RPBE gives RhAl (CsCl prototype), Σ5 (310)[001] symmetric tilt GB, Nb on Al site (one solute atom per 0.84 nm²) (remark: not checked against measurements) an impurity segregation energy at the most favourable site with respect to a substitutional lattice site in bulk RhAl (negative = exothermic) of -0.94 eV.